According to HSE06 with spin–orbit coupling, Al0.6875Ga0.3125Sb/In0.8125Ga0.1875As0.8125Sb0.1875 on GaSb(001) has a conduction-band offset (In0.8125Ga0.1875As0.8125Sb0.1875 minus Al0.6875Ga0.3125Sb) of -1.356 eV, a valence-band offset (Al0.6875Ga0.3125Sb minus In0.8125Ga0.1875As0.8125Sb0.1875) of 0.168 eV, a computed band gap E_g of Al0.6875Ga0.3125Sb of 1.335 eV and a computed band gap E_g of In0.8125Ga0.1875As0.8125Sb0.1875 of 0.148 eV.